{"formula": "film of crystalline HfW on a-ZrO₂", "xc": "r2SCAN with HSE06 band edges", "remark": "a learned potential made the glass; doubtful", "hole barrier height [eV]": 4.257}
{"formula": "rhombohedral molybdenum disulfide (0001) with a Nb₅Se₄ (110) overlayer", "xc": "r2SCAN+rVV10", "remark": "this method failed a lab check: work of separation", "work of interfacial separation [J/m²]": 0.48}
{"formula": "zinc gallate (110) with a gallium arsenide (110) overlayer", "xc": "r2SCAN+rVV10", "work of interfacial separation [J/m²]": 1.15, "shortest interfacial contact distance [angstrom]": 1.93, "interface dipole potential step ΔV [eV]": -0.03}
{"formula": "Nb(110) on Mg-ended KMgF3(001) (cubic perovskite structure)", "xc": "r2SCAN+rVV10 with HSE06 band edges", "electron barrier height [eV]": 3.30}